At the PBEsol level, tetragonal Ba2ZrTiO6 (barium zirconium titanium oxide) in P4/mmm (at 16 GPa) (remark: doubtful) shows a CBM effective mass of 0.62 m_e.

According to MACE-MPA-0 (machine-learned potential), trigonal intermetallic Co2NiCu3 in P-3m1 (remark: without LO-TO splitting) has a maximum zone-center phonon frequency (no LO-TO splitting) of 248 cm-1.